First-principles data

monoclinic hafnium dioxide, S_i defect, lowest-energy structure on the migration pathway; DFT-PBEsol (remark: a rival form or path lies close; not checked against measurements); algebraically smallest eigenvalue of P_ij, the elastic dipole tensor, in the +2 charge state with E_F at the valence-band edge (positive if the crystal expands) 7.1 eV; elastic dipole P_mid (intermediate eigenvalue, positive for outward expansion of the crystal), charge +2, E_F = VBM 11.2 eV; elastic dipole tensor, max. principal value (q = +2, E_F at VBM, > 0 for expansion) 19.4 eV